First-principles data

crystal	symmetry	case	method	remark	result
Ag$_{2}$ScO$_{4}$	I4$_{1}$/a	uniaxial [001] strain of +1.5%, laterally clamped	v2-sregTM	doubtful: the average over energy may be far from the value at the Fermi level itself, and can even change the other way	density of states within about 0.4 eV of the Fermi level 0.518 states/eV per atom
TiZr$_{2}$HfTe$_{8}$	P2/m	at 8 GPa	r²SCAN	-	density of states within about 0.4 eV of the Fermi level 0.318 states/eV per atom
W$_{3}$VSe$_{8}$	Pmm2	-0.5% biaxial strain parallel to (010)	r2SCAN+rVV10	-	density of states within about 0.4 eV of the Fermi level 0.284 states/eV per atom
Nb$_{4}$Zr$_{3}$N$_{7}$	R$\bar{3}$m	at 6 GPa	GGA-PBEsol	-	density of states within about 0.4 eV of the Fermi level 0.395 states/eV per atom
WNb$_{6}$TaC$_{4}$	P3m1	-	r²SCAN	-	density of states within about 0.4 eV of the Fermi level 0.382 states/eV per atom
ZnPdLa	Pnma	-	r²SCAN	-	density of states within about 0.4 eV of the Fermi level 0.631 states/eV per atom
Al$_{8}$Ta$_{2}$W	C2/m	ε_[001] = -3%, uniaxial	optB88-vdW	-	density of states within about 0.4 eV of the Fermi level 0.394 states/eV per atom
MoV$_{2}$	P6$_{3}$/mmc	cell parameters taken from Fe$_{2}$Mo	GGA-PBEsol	doubtful: the average over energy may be far from the value at the Fermi level itself, and can even change the other way	density of states within about 0.4 eV of the Fermi level 0.967 states/eV per atom
MnLiAsO	Pmma	-	r2SCAN+rVV10	-	density of states within about 0.4 eV of the Fermi level 0.089 states/eV per atom; largest spin moment on one atom 3.084 μB
Ga$_{2}$MgAg$_{2}$Y$_{2}$	P$\bar{1}$	chemically ordered, P$\bar{1}$	HSE03+SOC	-	density of states within about 0.4 eV of the Fermi level 0.471 states/eV per atom
NbNiPt	Pma2	on the lattice of NbCuNi	r²SCAN	-	density of states within about 0.4 eV of the Fermi level 1.053 states/eV per atom
Bi$_{6}$Y$_{5}$La	C2/m	ε_[100] = -2.4%, uniaxial	GGA-PBEsol	-	density of states within about 0.4 eV of the Fermi level 0.182 states/eV per atom; energy relative to the unstrained cell 3.296 meV/atom; uniaxial stress, positive in tension -1.404 GPa